DFT results

formula  space group  method  result
alpha-AlH4Na  -  r2SCAN shifted to the HSE06 gap  refractive index perpendicular to the c axis at 589 nm 1.75; refractive index nc at 589 nm 1.76
KCu(SO4)2  P-1  r2SCAN shifted to the HSE06 gap  refractive index n for 589 nm light polarised at 47° to the c axis 1.69; 589 nm refractive index along an indicatrix axis inclined at 41° to a 2.99; principal refractive index at 589 nm (33° from b) 3.68
Sb2ScSr2  Ibam, no. 72  r2SCAN+rVV10 shifted to the HSE06 gap  a-axis refractive index at 589 nm 3.10; RI at 589 nm (along b) 3.09; refractive index nc at 589 nm 3.34
Tl2SeS2  Cmc21  r2SCAN+rVV10 shifted to the HSE06 gap  a-axis refractive index at 589 nm 3.80; RI at 589 nm (along b) 3.25; refractive index nc at 589 nm 3.41
BiHNa2Sr  P4/mmm, no. 123  r2SCAN+rVV10 shifted to the HSE06 gap  refractive index perpendicular to the c axis at 589 nm 3.54; refractive index nc at 589 nm 3.50
Cs4RbNaBi2  P-6m2  r2SCAN+rVV10 shifted to the HSE06 gap  refractive index perpendicular to the c axis at 589 nm 3.14; refractive index nc at 589 nm 2.40
O11Sr4Zr4  Pm, no. 6  r2SCAN shifted to the HSE06 gap  refractive index n for 589 nm light polarised at 19° to the c axis 1.94; 589 nm refractive index along an indicatrix axis inclined at 19° to a 2.01; RI at 589 nm (along b) 2.48
Mo3NaO8  C2/m, no. 12  r2SCAN+U shifted to the HSE06 gap  refractive index n for 589 nm light polarised at 16° to the c axis 2.23; principal refractive index at 589 nm (7° from b) 2.33; 589 nm refractive index along an indicatrix axis inclined at 16° to a 2.39
Ba2Cl8KMn  P-1, no. 2  r2SCAN+U+rVV10 shifted to the HSE06 gap  refractive index n for 589 nm light polarised at 32° to the c axis 1.94; 589 nm refractive index along an indicatrix axis inclined at 41° to a 2.33; principal refractive index at 589 nm (40° from b) 2.60
Cs6FeO5Zn  Cm, no. 8  r2SCAN+U+rVV10 shifted to the HSE06 gap  589 nm refractive index along an indicatrix axis inclined at 30° to a 1.97; RI at 589 nm (along b) 1.98; refractive index n for 589 nm light polarised at 36° to the c axis 1.99
Ba3SnO5  I4/mcm  r2SCAN shifted to the HSE06 gap  refractive index perpendicular to the c axis at 589 nm 1.96; refractive index nc at 589 nm 1.97
Cu2SSe2Zr  C2/m, no. 12  r2SCAN shifted to the HSE06 gap  589 nm refractive index along an indicatrix axis inclined at 38° to a 3.66; RI at 589 nm (along b) 3.80; refractive index n for 589 nm light polarised at 33° to the c axis 4.02